CuC2N3 (Cmcm), applied [001]–[100] shear of +2.4% by r2SCAN+D3(BJ) → average nearest-neighbor distance ⟨d_NN⟩ 1.293 Å, minimum first-shell distance around Cu 1.797 Å, d_max from Cu to its first coordination shell 1.797 Å
Ti4Ru2NiAl9 (P4mm), uniaxial strain ∥ [001]: +3%, transverse dimensions constant by r2SCAN → average nearest-neighbor distance ⟨d_NN⟩ 2.713 Å, minimum first-shell distance around Ni 2.665 Å, d_max from Ni to its first coordination shell 2.760 Å
In3GaSe3S (R3m), +1.2% shear strain between [11-20] and [0001] by r2SCAN+D3(BJ) → average nearest-neighbor distance ⟨d_NN⟩ 2.568 Å, minimum first-shell distance around Se 2.509 Å, d_max from Se to its first coordination shell 2.621 Å
Ca2MgAuN (P4/mmm), in the unit cell of Ca2MgZnN by r2SCAN → average nearest-neighbor distance ⟨d_NN⟩ 2.474 Å, average nearest-neighbor distance at the 12-coordinate Au site 3.320 Å
CdHgZn2S4 (Pm), in the unit cell of CdHgZn2Se4 by PBEsol → average nearest-neighbor distance ⟨d_NN⟩ 2.469 Å, average nearest-neighbor distance at the 4-coordinate S site 2.546 Å
Ba2C2Br (C2/c), in the unit cell of Ba2C2I by r2SCAN → average nearest-neighbor distance ⟨d_NN⟩ 2.335 Å, average nearest-neighbor distance at the 6-coordinate Br site 3.607 Å
ZrO2, two-dimensional crystal by r2SCAN → average nearest-neighbor distance ⟨d_NN⟩ 2.115 Å, z_max − z_min of the atomic positions 1.910 Å, cell parameter a 3.270 Å, average nearest-neighbor distance at the 3-coordinate O site 2.115 Å
Zr2CrAg (P4/mmm), in the unit cell of Zr2MoAg by r2SCAN → average nearest-neighbor distance ⟨d_NN⟩ 2.886 Å, average nearest-neighbor distance at the 8-coordinate Cr site 2.834 Å
AgTaI6 (C2/m), in the unit cell of NaTaI6 by HSE06+D3 → average nearest-neighbor distance ⟨d_NN⟩ 2.784 Å, average nearest-neighbor distance at the 6-coordinate Ag site 3.159 Å
GaAl3AsSb3 (P3m1), under biaxial strain of +2% in the (10-10) plane, other dimensions fixed by PBEsol → average nearest-neighbor distance ⟨d_NN⟩ 2.617 Å, minimum first-shell distance around Sb 2.661 Å, d_max from Sb to its first coordination shell 2.719 Å
ZrIr2SiGe (I4mm), uniaxial strain ∥ [001]: -4.5%, transverse dimensions constant by r2SCAN → average nearest-neighbor distance ⟨d_NN⟩ 2.442 Å, minimum first-shell distance around Ir 2.338 Å, d_max from Ir to its first coordination shell 2.412 Å
Cd2Sn2Se3Te (P4mm), in the unit cell of Pb2Sn2Se3Te by r2SCAN → average nearest-neighbor distance ⟨d_NN⟩ 2.849 Å, average nearest-neighbor distance at the 6-coordinate Cd site 3.133 Å
Ti2V2CN3 (Cmmm), +3.6% uniaxial strain along [001], other dimensions held by r2SCAN → average nearest-neighbor distance ⟨d_NN⟩ 2.068 Å, minimum first-shell distance around Ti 2.076 Å, d_max from Ti to its first coordination shell 2.134 Å
NaGaO2 (R-3m), in the unit cell of AgGaO2 by HSE06 → average nearest-neighbor distance ⟨d_NN⟩ 2.027 Å, average nearest-neighbor distance at the 2-coordinate Na site 2.077 Å
CsS3Br (R3m), on the lattice of CsS3Cl by PBEsol → average nearest-neighbor distance ⟨d_NN⟩ 2.545 Å
MgMn3Se2Te2 (P3m1), on the lattice of MgZn3Se2Te2 by r2SCAN → average nearest-neighbor distance ⟨d_NN⟩ 2.564 Å, average nearest-neighbor distance at the 4-coordinate Mn site 2.568 Å
Fe2Mn5Ni3 (C2/m), in the unit cell of Fe2Pt5Ni3 by PBEsol (remark: doubtful) → average nearest-neighbor distance ⟨d_NN⟩ 2.517 Å
V2Pd3 (I4/mmm), +3% uniaxial strain along [110], other dimensions held by r2SCAN → average nearest-neighbor distance ⟨d_NN⟩ 2.658 Å, minimum first-shell distance around Pd 2.642 Å, d_max from Pd to its first coordination shell 2.922 Å
stannite Ag2ZnSiSe4 (I-42m), under biaxial strain of -1.5% in the (001) plane, other dimensions fixed by HSE06 → average nearest-neighbor distance ⟨d_NN⟩ 2.390 Å, minimum first-shell distance around Ag 2.629 Å, d_max from Ag to its first coordination shell 2.629 Å
MnSnCl6 (P312), in the unit cell of MgSnCl6 by PBEsol → average nearest-neighbor distance ⟨d_NN⟩ 2.475 Å, average nearest-neighbor distance at the 6-coordinate Mn site 2.494 Å
LaZrC2 (R-3m), in the unit cell of LaZrN2 by r2SCAN → average nearest-neighbor distance ⟨d_NN⟩ 2.381 Å, average nearest-neighbor distance at the 3-coordinate C site 2.307 Å
MgMoN2 (R-3m), in the unit cell of MgTiN2 by r2SCAN → average nearest-neighbor distance ⟨d_NN⟩ 2.132 Å, average nearest-neighbor distance at the 6-coordinate Mo site 2.127 Å
MnP-type NiGe, uniaxial strain ∥ [001]: -1.5%, transverse dimensions constant by r2SCAN → average nearest-neighbor distance ⟨d_NN⟩ 2.316 Å, minimum first-shell distance around Ni 2.316 Å, d_max from Ni to its first coordination shell 2.773 Å
UCuP2 (I4/mmm), under biaxial strain of +4.5% in the (001) plane, other dimensions fixed by PBEsol → average nearest-neighbor distance ⟨d_NN⟩ 2.601 Å, minimum first-shell distance around Cu 2.438 Å, d_max from Cu to its first coordination shell 2.751 Å